Simulation summary

When ring-C5 adsorbed on Ru(10-15) (ring-C5: a ring of bare carbon atoms) is calculated with rev-vdW-DF2 (remark: this method missed its lab check), the formation energy (against CH4(g) and H2(g)) is 8.52 eV.

When a Ga atom (bonded to 4 O; 2.32 Å from the defect) at interstitial H (charge -1; as H on metal; nearest metals In at 1.8 Å, Ga at 2.3 Å, Ga at 2.7 Å, Zn at 2.8 Å and Zn at 3.0 Å) in amorphous indium gallium zinc oxide with an atomic ratio of In:Ga:Zn = 4:2:3 is calculated with HSE06 on r2SCAN geometries (remark: such values missed their lab check; a learned potential made the glass; usually not the lowest form at this charge), the quadrupole coupling C_Q of ⁷¹Ga is 16.8 MHz.

We ran r2SCAN on HSE06 geometries on a Mg substitutional on Sn (Mg_Sn) in rutile SnO2 (P42/mnm) (charge 0, spin 1, about C2v symmetry, nucleus: Sn with 6 O at 1.99 to 2.18 Å, 2.18 Å from the atom with the most spin, mean of 2 alike) and found that its net spin on the atom (in its Voronoi cell) is -0.007 electrons.

When an O atom (bonded to 3 In; 3.08 Å from the defect) at an O vacancy (charge 0; the missing O was bonded to 3 In; nearest metals In at 1.8 Å, In at 1.9 Å, In at 2.3 Å, Ga at 3.2 Å and Zn at 3.6 Å) in low-density a-InGaZnO4 (ρ = 4.75 g/cm³) is calculated with r²SCAN (remark: such values missed their lab check; a learned potential made the glass), the quadrupole coupling C_Q of ¹⁷O is 5.92 MHz and the field-gradient asymmetry η is 0.09.

We ran TASK on r2SCAN geometries on bulk Ge (Fd-3m) containing Te_Ge defects at a site fraction of 1.56% (6.8×10²⁰ cm⁻³) (neutral dopants on a regular lattice, r2SCAN cell of the dopant-free crystal, SOC off, L valley used for the CBM) (remark: not checked against measurements) and found that its shift on doping of the lowest level into which the conduction band edge splits is -0.451 eV, its spectral weight of the lowest level into which the conduction band edge splits is 17 %, its shift on doping of the second-lowest level into which the conduction band edge splits is -0.060 eV and its spectral weight of the second-lowest level into which the conduction band edge splits is 74 %.

When a vacancy–F defect pair (Vac_Si–F_i) in Si (charge 0, spin 1/2, about Cs symmetry, nucleus: Si with 4 Si at 2.35 to 2.36 Å, 3.74 Å from the atom with the most spin, mean of 2 alike) is calculated with HSE06 (remark: the isotropic part lacks core polarization), the isotropic ²⁹Si hyperfine coupling a is -32.5 MHz and the axial ²⁹Si hyperfine coupling b (A∥ = a + 2b) is -3.80 MHz.

When gaseous Fe(OAc)2 (name: bis(acetato)iron) is calculated with binary-encounter-Bethe (BEB) theory on Hartree-Fock orbitals with an ωB97M-V threshold (remark: not checked against measurements; Hartree-Fock's electronic state may differ from DFT's), the peak total electron-impact ionization cross section is 15.9 Å² and the electron energy at the peak of the ionization cross section is 97 eV.

We ran rev-vdW-DF2//r2SCAN+rVV10 on the reaction Br* + H* → HBr(g) (recombinative desorption) at an atom of a step's edge and the lower terrace's nearest (Si-Br and C-H) on otherwise H-covered 4H-SiC(000-1) with bilayer steps (2.62 nm² cell) (remark: r2SCAN+rVV10 missed its lab check on barriers; a spin crossing wasn't calculated) and found that its activation barrier is 3.94 eV.